First-principles data

[optB86b-vdW] Al₄NbZr (F-43m): polycrystalline Poisson's ratio ν (Hill average) = 0.210, longitudinal wave speed c_L in a polycrystal = 7.239 km s⁻¹, S-wave velocity of the polycrystalline material = 4.385 km s⁻¹, Debye characteristic temperature from elastic data = 565.0 K
[PET-OMAD-S (machine-learned potential)] antifluorite sodium oxide: polycrystalline Poisson's ratio ν (Hill average) = 0.247, longitudinal wave speed c_L in a polycrystal = 6.061 km s⁻¹, S-wave velocity of the polycrystalline material = 3.512 km s⁻¹, Debye characteristic temperature from elastic data = 479.4 K
[GGA-PBEsol] W₂TiTa (P2/m): polycrystalline Poisson's ratio ν (Hill average) = 0.354, longitudinal wave speed c_L in a polycrystal = 4.675 km s⁻¹, S-wave velocity of the polycrystalline material = 2.221 km s⁻¹, Debye characteristic temperature from elastic data = 294.6 K
[GGA-PBEsol] Rh₆Hf₂C (Fm-3m): polycrystalline Poisson's ratio ν (Hill average) = 0.301, longitudinal wave speed c_L in a polycrystal = 5.607 km s⁻¹, S-wave velocity of the polycrystalline material = 2.989 km s⁻¹, Debye characteristic temperature from elastic data = 414.0 K
[vdW-DF-cx] AuCaSr₃ (Pm-3m): polycrystalline Poisson's ratio ν (Hill average) = 0.312, longitudinal wave speed c_L in a polycrystal = 3.311 km s⁻¹, S-wave velocity of the polycrystalline material = 1.730 km s⁻¹, Debye characteristic temperature from elastic data = 164.6 K
[GGA-PBEsol] Mo₅V₃ (Im-3m): polycrystalline Poisson's ratio ν (Hill average) = 0.333, longitudinal wave speed c_L in a polycrystal = 6.462 km s⁻¹, S-wave velocity of the polycrystalline material = 3.233 km s⁻¹, Debye characteristic temperature from elastic data = 444.3 K
[GGA-PBEsol] Al₂CuNi (Cm): polycrystalline Poisson's ratio ν (Hill average) = 0.306, longitudinal wave speed c_L in a polycrystal = 6.319 km s⁻¹, S-wave velocity of the polycrystalline material = 3.339 km s⁻¹, Debye characteristic temperature from elastic data = 479.8 K
[vdW-DF-cx] AlCoVLi (F-43m): polycrystalline Poisson's ratio ν (Hill average) = 0.234, longitudinal wave speed c_L in a polycrystal = 7.272 km s⁻¹, S-wave velocity of the polycrystalline material = 4.283 km s⁻¹, Debye characteristic temperature from elastic data = 621.6 K
[GGA-PBEsol] Cu₄PtTi (F-43m): polycrystalline Poisson's ratio ν (Hill average) = 0.323, longitudinal wave speed c_L in a polycrystal = 5.194 km s⁻¹, S-wave velocity of the polycrystalline material = 2.658 km s⁻¹, Debye characteristic temperature from elastic data = 382.2 K
[vdW-DF-cx] calcium hexafluorosilicate (Fm-3m): polycrystalline Poisson's ratio ν (Hill average) = 0.323, longitudinal wave speed c_L in a polycrystal = 6.375 km s⁻¹, S-wave velocity of the polycrystalline material = 3.258 km s⁻¹, Debye characteristic temperature from elastic data = 434.9 K
[LDA] cubic perovskite barium metasilicate (Pm-3m): polycrystalline Poisson's ratio ν (Hill average) = 0.224, longitudinal wave speed c_L in a polycrystal = 7.825 km s⁻¹, S-wave velocity of the polycrystalline material = 4.668 km s⁻¹, Debye characteristic temperature from elastic data = 702.8 K
[GGA-PBEsol] marshite (copper(I) iodide), 2 GPa: polycrystalline Poisson's ratio ν (Hill average) = 0.380, longitudinal wave speed c_L in a polycrystal = 3.619 km s⁻¹, S-wave velocity of the polycrystalline material = 1.595 km s⁻¹, Debye characteristic temperature from elastic data = 183.1 K [experiment: CuI (zincblende, F-43m) at ambient pressure: longitudinal speed of sound 2.797 km/s (single crystal, 300 K, Hill average of single-crystal constants, ultrasonic pulse), Debye temperature 181 K]